DD-PBE0 on HSE06 geometries run on monoclinic HfO2 (No. 14), Sc_{Hf}-Zr_{Hf} complex, charge 0, spin 1/2, about C1 symmetry, nucleus: Hf with 7 O at 2.03 to 2.21 Å, 2.14 Å from the atom with the most spin (remark: the isotropic part lacks core polarization) finished: isotropic hyperfine coupling constant of ¹⁷⁷Hf = -18.5 MHz, ¹⁷⁷Hf anisotropic hyperfine parameter b (A∥ = a + 2b) = -0.77 MHz
RPBE ΔSCF on r2SCAN+rVV10 geometries run on clean Co(0001), C atom (bonded to 2 O and C, and to Co of the surface) of intact adsorbed CF3COOH, at a coverage of 1.19/nm² (remark: its lab check passed, but had no case like this) finished: C 1s binding energy (referenced to the Fermi level, calibrated to one measured line) = 286.43 eV
PBEsol on HSE06 geometries run on m-ZrO2, Hg_{Zr}, charge -1, spin 1/2, about C1 symmetry, nucleus: O with 3 Zr at 2.15 to 2.25 Å and 1 Hg at 2.22 Å, 4.37 Å from the atom with the most spin (remark: this charge is never the stable one) finished: isotropic hyperfine parameter a for ¹⁷O = -22.9 MHz, electron–nuclear dipolar coupling constant T for ¹⁷O (A∥ = A_iso + 2T) = -17.1 MHz, nuclear quadrupole coupling constant of ¹⁷O = -3.70 MHz, local spin population from Voronoi analysis = 0.108 electrons
transition-state theory on rev-vdW-DF2//r2SCAN+rVV10 run on (101) face of α-cristobalite (SiO2) bearing 4.9 single silanols (≡Si–OH) per square nanometre, reaction In-O-H* + TiCl4 → In-O-TiCl3* + HCl (next cycle's ligand exchange; following O-H* + InMe3 → O-InMe2* + CH4 and then O-InMe2* + H2O → O-InMe(OH)* + CH4 and then O-InMe(OH)* + H2O → O-In(OH)2* + CH4; the grafted In is bonded to one O and one OH of the surface), slab area 1.63 nm² per cell (remark: r2SCAN+rVV10 missed its lab check on barriers; a lower path may exist; other bonds change too; the starting surface has a lower form) finished: log10 of the reaction rate per free site (s⁻¹) from the gas phase at 1 Torr and 300 °C = 4.3, log10 of the reaction rate per free site (s⁻¹) from the gas phase at 1 Torr and 400 °C = 3.8, decadic logarithm of the unimolecular rate constant (s⁻¹) for reaction of the adsorbed complex at 100 °C = 1.8, decadic logarithm of the unimolecular rate constant (s⁻¹) for reaction of the adsorbed complex at 200 °C = 4.2, decadic logarithm of the unimolecular rate constant (s⁻¹) for reaction of the adsorbed complex at 300 °C = 5.8, decadic logarithm of the unimolecular rate constant (s⁻¹) for reaction of the adsorbed complex at 400 °C = 6.9
r2SCAN+rVV10 run on a free-standing (10-10) film of 12 cation layers cut from α (corundum, R-3c) Al2O3, indexed on a 4.8 × 4.8 × 13.0 Å cell, with 2 × (3 O replaced by 2 N) on each face per 62 Å² cell (remark: not checked against measurements) finished: mean bond length of surface oxygen with 3 cation neighbours = 1.82 Å, mean Bader charge of 3-coordinate oxygen at the surface = -1.67 e
ωB97M-V/C-PCM//B3LYP-D4 run on the aqueous oxidation of the Si-C bond of Si(OSiH3)2(OH)-CH3 (a cluster model of a low-k organosilicate) by H2O2, 3 further explicit waters, etchant at 1 mol/L, multistep oxidation (remark: this method missed its lab check; probably too high, as this functional overestimates saddles with a long O-O bond) finished: G(TS2) − G(separated reactants), C–O forming, Si–C breaking, O–O breaking, H transfer, 25 °C = 175.8 kJ/mol
LAK on r2SCAN geometries run on amorphous In2O3, O atom (bonded to 4 In; 3.95 Å from the defect) at an O vacancy holding two H (charge +2; as one H on metal and a hydroxyl; the missing O was bonded to 4 In; nearest metals In at 2.1 Å, In at 2.1 Å, In at 2.4 Å, In at 2.6 Å and In at 3.5 Å) (remark: such values missed their lab check; a learned potential made the glass) finished: electric quadrupole coupling constant C_Q of the O-17 nucleus = 2.50 MHz
PBEsol with spin–orbit coupling + Landauer transport run on Ru at the symmetric Σ5 (310)[001] tilt GB in W (bcc), sitting substitutionally on W positions, solute excess counted as 1.26 solute atoms per nm² (remark: the same calculation in r2SCAN missed its lab check on pure metals' clean boundaries; may not be converged) finished: solute-induced increase in specific grain boundary resistance = 0.020 fΩ m², specific resistance = 1.27 fΩ m², mean electron reflection probability = 50.5 %, Landauer–Büttiker conductance per unit area = 0.3991 ×10¹⁵ S/m²